α-quartz SiO2 [P3221], As on Si's site next to Sn on Si's site, charge +1, atom: As with 4 O at 1.67 to 1.69 Å, part of the defect by r²SCAN ΔSCF (remark: such values missed their lab check) -> As 3d core-level shift with respect to As_Si in the +1 charge state -0.31 eV, initial-state contribution to the As 3d core-level shift relative to substitutional As on the Si site in charge state +1 -0.28 eV, final-state component of the As 3d CLS (vs. As_Si with q = +1) -0.03 eV
F on O's site in amorphous InGaZnO4 of low density (5.24 g/cm³), at an O site originally bonded to Ga at 1.82 Å, Zn at 1.90 Å, In at 2.11 Å, Fermi level at the conduction band minimum, against ½F2 and ½O2 by HSE06 (relaxed in HSE06) (remark: a learned potential made the glass; not checked against measurements; one site in one model) -> ΔEf (charge +1) -0.54 eV, ΔEf (charge -1) -0.17 eV
interstitial O2 molecule in a-InZnO with In:Zn = 1:5, Fermi level at the conduction band minimum, against O2 gas by HSE06 (relaxed in HSE06) (remark: a learned potential made the glass; not checked against measurements, and a related check on crystals missed; without dispersion) -> std. dev. of E_form over sites bordering voids at charge -1 0.65 eV, std. dev. of E_form over sites bordering voids at charge -2 0.74 eV
gallium arsenide by r2SCAN -> highest bulk phonon frequency in the 216-atom supercell without LO–TO splitting 285 cm^-1
surface reaction hfac(ads) + H2O(ads) → Hhfac(ads) + OH(ads) on Ir(211), Hhfac: hexafluoroacetylacetone (enol), hfac: hexafluoroacetylacetonate by rev-vdW-DF2 (remark: this method missed its lab check) -> barrier height from the separately adsorbed reactants 0.21 eV
Ru2Si [Pnma], off-center O on Ru's site, the 4c Ru site whose nearest neighbor is Si at 2.45 Å by LAK + defect scattering theory (remark: not checked against measurements) -> direction-averaged residual resistivity per atomic percent in the dilute limit 38.5 μΩ cm per at.%
gas-phase dissociative electron attachment e⁻ + AlCl(NEt2) → AlCl + NEt2⁻ by PBE0-D3(BJ)//ωB97X-D3(BJ) (remark: not checked against measurements) -> 0 K thermochemical threshold energy 1.30 eV
vapor-phase conversion of HfF4 and AlCl3 into HfClF3 and AlCl2F by exchange of ligands by collision-limit rate theory on PW6B95-D3(BJ)//ωB97X-D3(BJ) (remark: not checked against measurements; no saddle was found, and the real rate may be far lower; the pair may be trapped as a complex) -> common logarithm of an upper bound on the second-order rate coefficient in cm³ molecule⁻¹ s⁻¹ at 100 °C in the infinite-pressure limit -9.6, common logarithm of an upper bound on the second-order rate coefficient in cm³ molecule⁻¹ s⁻¹ at 200 °C in the infinite-pressure limit -9.6, common logarithm of an upper bound on the second-order rate coefficient in cm³ molecule⁻¹ s⁻¹ at 300 °C in the infinite-pressure limit -9.6, common logarithm of an upper bound on the second-order rate coefficient in cm³ molecule⁻¹ s⁻¹ at 400 °C in the infinite-pressure limit -9.5
bare (10-10) face of AlN, C atom (bonded to 3 H and Si; one of 3 alike) of intact adsorbed SiMe3(NMe2), coverage 1.08 per nm² by HSE06 ΔSCF on r²SCAN+rVV10 geometries (remark: not checked against measurements; at best metastable, as a reacted form is lower) -> XPS chemical shift of C 1s with respect to C bonded to 3 H and one Si in gaseous (dimethylamino)trimethylsilane -0.54 eV
monoclinic (P21/c) ZrO2 where Al occupies 3.12% of the cation sites and F occupies 1.56% of the anion sites, stress-free, one quasi-random Zr31AlO63F cell by HSE06 (remark: not checked against measurements) -> calculated band gap Eg (counting any defect levels) 5.34 eV
reaction CH2CHCH2* + O* → CH2CCH2* + OH* on the Ru(0001) surface by rev-vdW-DF2 (remark: not checked against measurements) -> surface reaction energy ΔE, each adsorbate in its own cell 0.62 eV
gas-phase dissociation GeCl3(OEt)⁺ → GeCl3 + OEt⁺ (rearranged) by ωB97M-V//ωB97X-D3(BJ) (remark: not checked against measurements; the ion is at best metastable) -> 0 K dissociation energy -0.20 eV
a-Ga-Zn-O (cation ratio Ga:Zn = 2:1), Ga atom (neighbours O at 1.83, 1.84, 1.86 and 1.92 Å; nearest metal Zn at 2.95 Å; 2.43 Å from the defect) at interstitial H (charge +1; as a hydroxyl; nearest metals Ga at 2.4 Å, Zn at 2.5 Å, Ga at 2.7 Å, Ga at 2.8 Å and Zn at 2.8 Å) by LAK on r²SCAN geometries (remark: such values missed their lab check; a learned potential made the glass; the sign means little, as η is near 1) -> ⁷¹Ga quadrupolar coupling constant C_Q 19.7 MHz, quadrupolar asymmetry 1
S substituting for Ir at the metastable form of the coincidence interface of IrAl(110) with O-terminated α-quartz SiO2(0001), one solute atom per 1.27 nm², matched at 10:6 surface cells, rotated by 0°, SiO2 strained by 1.4% and -0.6% by r2SCAN (remark: this method missed its lab check; an idealized interface, with no sites tried inside the SiO2; the partner has distorted; the clean interface may be only metastable; the host has moments that may be an artifact; the fracture surfaces are metastable; a lower, rearranged form isn't counted; the conductor would break within itself first; the bare oxygen-rich face may have a lower form) -> Δ(2γ_int) per solute atom in the Rice-Wang model, solute on the IrAl fracture surface (negative = embrittling) -1.08 eV, ΔW_sep/A, solute on the IrAl fracture surface -0.14 J m⁻²
C2H4/C54-TiSi2(001), clean surface, coverage 0.64 per nm², intact by r²SCAN+rVV10 (remark: the thin slab distorts; the surface is metastable, as it has a lower form) -> Q_Bader(adsorbate), net -1.41 e, work function change upon adsorption -0.13 eV
oxygen-deficient antipolar Pbca ZrO2 with cation fractions of 12.5% Al and 6.25% Ge compensated by vacancies at 3.12% of the oxygen positions, stress-free, one quasi-random Zr26Al4Ge2O62 cell by HSE06 on r²SCAN+rVV10 geometries (remark: not checked against measurements; the polar phase is strongly distorted) -> highest occupied level relative to that of the polar Pca2_1 phase, aligned at the anions 0.14 eV, conduction band minimum relative to that of the polar Pca21 phase (aligned at the anions) -0.09 eV
the reaction CNH2* → CNH* + H* on Ru/Si-terminated CsCl-type RuSi(110) by optB88-vdW//rev-vdW-DF2 (remark: the same calculation in rev-vdW-DF2 missed its lab check) -> activation barrier relative to the adsorbed reactant 1.34 eV
cubic titanium carbide [Fm-3m, #225], zinc diffusing interstitially by r2SCAN (remark: not checked against measurements) -> migration energy for three-dimensional diffusion 2.40 eV, dissolution energy of Zn at the rate-limiting saddle point (reference: bulk zinc) 8.46 eV, relative energy of the true interstitial configuration, referenced to the most stable configuration with the atom on a host site 0.63 eV, activation energy for migration as a true interstitial, with no stop on a host atom's site 1.78 eV
4H-silicon carbide [P63mc, #186], Zn(Si), 4H polytype, hexagonal (h) Si site, neutral, 2 unpaired electrons by r2SCAN (remark: rough, as its electronic state depends on the k-points) -> minimum principal value of the onsite force-constant tensor Φii of the zinc atom 8.1 eV/Å², intermediate principal value of the onsite force-constant tensor Φii of the zinc atom 9.4 eV/Å², on-site spring constant k_max of zinc in the direction of greatest stiffness 12.7 eV/Å²
polar orthorhombic ZrO2 (space group 29) with cation-site Gd at 6.25% and compensating O vacancies on 1.56% of the O sublattice, clamped to the polar phase's (001) plane at +3% biaxial strain, in its own lowest orientation, one quasi-random Zr30Gd2O63 cell by r2SCAN (remark: not checked against measurements) -> shortest edge length of the pseudo-cubic unit cell 5.011 Å, second-longest pseudocubic lattice parameter 5.252 Å, max(apc, bpc, cpc) 5.451 Å
MFM capacitor at V = 0 (film: Pca21 ZrO2 (001), both electrodes: W (110)), 6 cation planes thick, bcc W strained to fit the film, abrupt single-domain model, polarization counted from cubic fluorite by r²SCAN+rVV10 (remark: the same calculation in HSE06 missed its lab check; the film is so thin that its interfaces distort its middle) -> Φn (P pointing away from the interface) 1.58 eV, electron Schottky barrier height with polarization pointing toward the interface 1.74 eV, Schottky barrier for holes ΦBp (P away from the contact) 2.87 eV, hole barrier height for polarization directed toward the interface 2.72 eV
Sn(NMe2)4 adsorbed on Si(100)-(2×1), with one Cl on each dimer atom, coverage 0.85 per nm², reacted: split into SnC4H12N2Cl2 (with Cl2 from the surface, unbound) and 2 × C2H6N (on Si), 2 Sn-N bonds opened by HSE06-D3//r²SCAN+rVV10 (remark: not checked against measurements; other products may be lower) -> ΔE_ads, reactive, from the gas phase (exothermic < 0) -0.71 eV
Ca-doped rutile TiO2 with 1 Ca replacing Ti and 2 interstitial H per 16 formula units, lowest arrangement found, stress-free, space group P1 by LDA (remark: not checked against measurements; the rutile cell can't hold a distortion that may lower it) -> calculated band gap Eg 2.05 eV
ion-pair production in the gas phase (e + RhF2 → RhF⁺ + F⁻ + e) by B2GP-PLYP-D3(BJ)//ωB97X-D3(BJ) (remark: not checked against measurements) -> 0 K thermochemical threshold energy 10.18 eV
amorphous Si3N4 surface with 4.3 NH2 nm⁻² and 4.3 NH nm⁻², reaction N-H* + Mo(MeCp)(CO)2(NO) → N-Mo(CO)2(NO)* + MeCpH (Mo(MeCp)(CO)2(NO) = dicarbonyl(methylcyclopentadienyl)(nitrosyl)molybdenum) at a full inhibitor layer of acetylacetone (enol) (bound by Hacac + NH2* → C5H7O2* + NH3; 3.4 per nm²), less one molecule per cell,, 1.16 nm² cell, gas at 10 Pa by transition-state theory on r²SCAN+rVV10 (remark: not checked against measurements; an unconfirmed saddle; its edge-sharing tetrahedra may be unusually reactive; one patch of a glass that a learned potential made; the slab has a lower form; with estimated vibrations) -> log10 of the pre-exponential factor for the reaction from the adsorbed state in s⁻¹ at 250 °C 11.7, decadic logarithm of the rate coefficient in s⁻¹ for reaction out of the adsorbed state at 250 °C -11.0
amorphous phase of In-Ga-Zn-O with 1:3:2 cation stoichiometry, Zn atom (bonded to 4 O and 1 H; to 5 O without the defect; 1.85 Å from the defect) at an O vacancy holding one H (charge -1; as H on metal; the missing O was bonded to 1 Ga and 3 Zn; nearest metals Ga at 1.6 Å, Zn at 1.6 Å, Ga at 2.0 Å, Ga at 3.2 Å and Ga at 3.3 Å) by r2SCAN (remark: not checked against measurements; a learned potential made the glass; it may ionize in a larger cell; metals trap two of the electrons, and in HSE06 such forms are almost never as stable as charge +1; without the cell's charged background, about 0.2 eV higher per unit of positive charge; with the core hole its sign may differ) -> initial-state contribution to the Zn 1s binding energy shift from the average over Zn atoms in the defect-free film -0.02 eV, initial-state Zn 1s core-level shift (CLS) from the same atom's binding energy in the pristine structure 0.15 eV
RuO4 on unpassivated NiSi(010) in Pnma notation (short axis = b), coverage 0.89 per nm², reacted: split into RuO3 (on Ni and Si) and O (on Si), 1 Ru-O bond opened by rev-vdW-DF2 (remark: not checked against measurements; the thin slab distorts; the surface is metastable, as it has a lower form; other products may be lower) -> ΔE_ads, reactive, from the gas phase (exothermic < 0) -7.16 eV
gas-phase dissociative electron attachment e⁻ + InMe2Br → InMeBr + CH3⁻ by ωB97M-V//ωB97X-D3(BJ) (remark: not checked against measurements) -> 0 K thermochemical threshold energy 2.63 eV
ZrF4(100) in the β phase, reaction Zr* + F* + Zn(C2H5)2(g) → Zr(C2H5)* + ZnF(C2H5)(g) at a top Zr atom (originally bonded to 6 F), 1.54 nm² cell by rev-vdW-DF2//r²SCAN+rVV10 (remark: not checked against measurements) -> energy of reaction for ligand uptake 0.88 eV
self-trapped holes (a peroxide at charge +2) in amorphous In-Ga-Zn oxide (In:Ga:Zn = 1:3:6), on atoms within a few Å of an O site at the top of the valence band, originally bonded to Zn at 1.87 Å, Zn at 1.91 Å, Zn at 1.92 Å, Fermi level at the conduction band minimum, against the perfect film by HSE06 (remark: a learned potential made the glass; not checked against measurements, and a related check on crystals missed; one site in one model) -> ΔEf (charge +2) 4.24 eV
zinc selenide, Al(Zn) by r2SCAN -> r_min(Al–Se), charge state q = +1 2.40 Å, off-center displacement of Al (charge state +1) 0.00 Å
gas-phase dissociation In(CH2Ph)Cl2 → InCl2 + CH2Ph by B2GP-PLYP-D3(BJ)//ωB97X-D3(BJ) (remark: not checked against measurements; spin-contaminated) -> ΔE_diss(0 K) 2.32 eV